Simulation summary

Q: What does HSE06 give for AuIrO2 [P63/mmc] (on the lattice of AuAlO2) (remark: doubtful: two programs disagree under PBEsol; without LO-TO splitting)?
A: The top optical phonon is 804 cm-1.

Q: What does PBEsol give for Sc3LaS4 [Pm-3m]?
A: The longitudinal speed of sound in a polycrystal is 6.089 km/s, the transverse speed of sound in a polycrystal is 3.252 km/s and the elastic Debye temperature is 402.3 K.

Q: What does PET-MAD-S 1.6 (machine-learned potential) give for ordered AuIn0.75Ga0.25O2 [P-3m1]?
A: The volume is 14 Å³/atom.

Q: What does AM05 give for Zn2Pt2IrNiTa2 [C222]?
A: The volume is 14 Å³/atom.

Task: estimate the vdW-DF3-opt2 result for CuLiLa2Si2 [P-6m2].
Answer: energy of formation -0.6 eV/atom

Q: What does PBEsol give for Ti2ZrSi2 [P4/mbm]?
A: The phonon-limited resistivity at 300 K is 23 μΩ cm.

Q: What does r2SCAN give for VMoIrCu [Pmmm]?
A: The energy of formation is -0.1 eV/atom.

Q: What does PBEsol give for BiCa2Sb2 [Immm] (remark: without LO-TO splitting)?
A: The top optical phonon is 186 cm-1.

Task: estimate the r2SCAN result for CdLa2SiO6 [R-3].
Answer: volume 12 Å³/atom

Task: estimate the LDA result for AlGaInSb3 [Imm2].
Answer: volume 30 Å³/atom

Task: estimate the HSE06 result for PtTiGe [P-6m2].
Answer: theoretical band gap 0.0 eV

Q: What does PET-OMAD-S (machine-learned potential) give for Os2Ca2Ge2C [C2/m] (shear strain of +3.6% between the [010] and [001] directions)?
A: The energy relative to the unstrained cell is 4.018 meV/atom and the shear stress is 2.013 GPa.

Q: What does SOGGA give for ordered Hf0.5Ti0.5Nb4 [Cmmm]?
A: The density of states within about 0.4 eV of the Fermi level is 1.434 states/eV per atom and the energy of mixing from TiNb4 and HfNb4 in the Fmmm structure is -1.644 meV/atom.

Task: estimate the HSE06 result for CrHfC [P3m1].
Answer: density of states within about 0.2 eV of the Fermi level 0.234 states/eV per atom, spin polarisation near the Fermi level -81.21 %, elastic constant C11 333.0 GPa, elastic constant C12 70.85 GPa, elastic constant C13 42.98 GPa and elastic constant C33 210.7 GPa

Task: estimate the PBEsol result for ordered Cs0.5Rb0.5LiS [P4mm].
Answer: volume 24 Å³/atom

Q: What does r2SCAN give for half-Heusler SnIrNb (remark: doubtful)?
A: The hole mass (harmonic mean over directions) is 0.702 m_e.